Simulation summary

DFT-HSE06 gives Pb₂Sn₂HgS₅ (lead tin mercury sulfide) in Cm a shortest center-to-vertex distance in the S coordination polyhedron of 2.363 angstrom and a largest S–ligand distance in the first coordination shell of 3.154 angstrom.
DFT-HSE06 predicts that LiCd₂GaS₄ (lithium cadmium gallium sulfide) in I4̄2m ((001)-plane biaxial strain: -3%) (remark: doubtful: two programs disagree under PBEsol) has a shortest center-to-vertex distance in the S coordination polyhedron of 2.286 angstrom.
DFT-PBEsol gives CsVS₂ (cesium vanadium sulfide) in C2/c a shortest center-to-vertex distance in the S coordination polyhedron of 2.220 angstrom and a largest S–ligand distance in the first coordination shell of 2.223 angstrom.
DFT-r2SCAN predicts that Hf2ZrS6 in Cm has a shortest center-to-vertex distance in the S coordination polyhedron of 2.512 angstrom and a largest S–ligand distance in the first coordination shell of 2.629 angstrom.
DFT-HSE06 gives MgCdTeS in Pm a shortest center-to-vertex distance in the S coordination polyhedron of 2.458 angstrom and a largest S–ligand distance in the first coordination shell of 2.696 angstrom.
DFT-HSE06 gives K₂ThCu₂S₄ (potassium thorium copper sulfide) in C2/m a shortest center-to-vertex distance in the S coordination polyhedron of 2.373 angstrom and a largest S–ligand distance in the first coordination shell of 2.428 angstrom.
DFT-r2SCAN gives Pb₂SSe in C2/m a shortest center-to-vertex distance in the S coordination polyhedron of 2.998 angstrom and a largest S–ligand distance in the first coordination shell of 3.023 angstrom.